Simulation summary

r2SCAN gives Mn3FeSi6 in P2, monoclinic a formation enthalpy of -0.11 eV atom⁻¹.

PBE gives Ba2TmBiO6 in C2/m, monoclinic a density ρ of 7.79 g/cc and an E_hull (compound itself excluded from the hull) of -81 meV/atom.

When YB12 (Fm-3m) is measured, the linear thermal expansion coefficient is 6.6 10⁻⁶/K (UB12 type, 298 to 873 K). PBEsol predicts that YB12 in Fm-3m has a direction-averaged CLTE (PBEsol, full QHA, T = 300 K) of 3.8 ppm/°C and a fraction of the positive thermal expansion canceled by negative-Grüneisen modes at 300 K (PBEsol) of 4 %.

constrained RPA (on r2SCAN's bands without spin) gives VCl2F2 in I4/mmm (bands: r2scan) an on-site Coulomb repulsion U in the frontier d bands from constrained RPA of 4.3 eV, a constrained-RPA Hund's rule coupling in the frontier d manifold of 0.42 eV, a correlation strength U/W of the frontier d bands from constrained RPA of 2.74 and a ratio (cost of electron transfer between two ions)/(orbital broadening by hopping) of 3.15.

r2SCAN gives Ti3NiGa2 in P-6m2, hexagonal a magnetic moment per atom of 0.55 μ_B/atom.

r2SCAN gives AgLa2CuSe4 in P21 a formation enthalpy of -1.54 eV atom⁻¹.

r2SCAN+rVV10 predicts that MgAgAs-type ErPtSb (species: H2, one step: H2) has a negative of the reaction energy for H2 uptake of 0.00 eV per molecule and a first-step H2 uptake by mass of 0.00 %.

r2SCAN predicts that SmRhIn2 in Cmcm (remark: 4f moments left out) has a magnetic moment per atom of 0.00 μ_B/atom.

r2SCAN predicts that Er2CuO4 in I4/mmm, tetragonal has a formation enthalpy of -3.01 eV atom⁻¹.

r2SCAN+U predicts that FrFeSn2O6 in P2/c, monoclinic has a formation enthalpy of -1.82 eV atom⁻¹.

HSE06 predicts that HgB2S4 in P21/c, monoclinic has a theoretical Eg^dir of 3.14 eV.

r2SCAN predicts that Li4SrBi2 in R-3m, rhombohedral has a formation enthalpy of -0.80 eV atom⁻¹.